Compound & Symmetry & System & Method & Remark & m_e* [m_e] \\
\hline
BiNaO6Sr3 & R-3c & +2.4% uniaxial strain along [1-100], other dimensions held & PBE & - & 0.44 \\
ZnCl2 (zinc(II) chloride) & R-3m & - & PBE+D3(BJ) & - & 0.37 \\
MgZn3O4 & P3m1 & - & PBEsol & - & 0.20 \\
CdSiO3 (cadmium metasilicate) & C2/m & - & PBE+D3(BJ) & - & 0.34 \\
Li8PbO6 & R-3 & +1.6% uniaxial strain along [0001] & r²SCAN & - & 0.69 \\
GeMg2O6Ti & R3 & - & PBE & - & 1.38 \\
ZnInAlO4 & Imma & - & LDA & - & 0.26 \\
AlAs5Ga6P2 & R3m & +2% uniaxial strain along [0001] & SCAN & - & 0.07 \\
KNaNbO6Sb & F-43m & +3% biaxial strain in the (110) plane & PBE & doubtful & 0.33 \\
YTaO4 (yttrium orthotantalate) & C2/m & - & PBEsol & - & 1.07 \\
AlB7N8 & Cmm2 & -1% uniaxial strain along [001] & GFN1-xTB (tight binding) & doubtful & 1.20 \\
CsRbZrCl6 & F-43m & - & PBEsol & doubtful & 1.93 \\